Simulation summary

r2SCAN run on Ba₂AlGa₃Se₈ [Pm, #6] finished: mean distance from Ga to its 4 nearest neighbours = 2.425 Å, mean distance from Al to its 4 nearest neighbours = 2.405 Å
r²SCAN+D3(BJ) run on Al₅GaSe₆ [Cm, #8] finished: mean distance from Ga to its 4 nearest neighbours = 2.485 Å, mean distance from Al to its 4 nearest neighbours = 2.468 Å
r2SCAN run on InGaAlN2P [C2] finished: mean distance from Ga to its 4 nearest neighbours = 2.070 Å, mean distance from In to its 4 nearest neighbours = 2.259 Å
r²SCAN+D3(BJ) run on Tl₃Ga₃Se₄Te₂ [Cm, #8] finished: mean distance from Ga to its 4 nearest neighbours = 2.541 Å
r2SCAN run on Cu₄GaFe₃S₈ [C2, #5] (remark: not the ground state) finished: mean distance from Ga to its 4 nearest neighbours = 2.291 Å, mean distance from Fe to its 4 nearest neighbours = 2.287 Å
HSE06 run on In2AlGa3N6 [Pm] finished: mean distance from Ga to its 4 nearest neighbours = 1.967 Å, mean distance from Al to its 4 nearest neighbours = 1.908 Å
r2SCAN run on InGa₃Al₂N₄P₂ [C2, #5] finished: mean distance from Ga to its 4 nearest neighbours = 2.099 Å, mean distance from In to its 4 nearest neighbours = 2.173 Å
r2SCAN run on InGaB₄As₆ [Cm, #8] finished: mean distance from Ga to its 4 nearest neighbours = 2.432 Å, mean distance from In to its 4 nearest neighbours = 2.539 Å
r2SCAN run on ScIn₂GaAl₃N₇ [Cm, #8] finished: mean distance from Ga to its 4 nearest neighbours = 1.971 Å, mean distance from In to its 4 nearest neighbours = 2.146 Å
HSE06 run on Ag₂Zn₄AlGaO₈ [Amm2, #38] finished: mean distance from Ga to its 4 nearest neighbours = 1.847 Å
HSE06 run on Al₃GaAs₃Sb [Cm, #8] finished: mean distance from Ga to its 4 nearest neighbours = 2.509 Å, mean distance from Al to its 4 nearest neighbours = 2.513 Å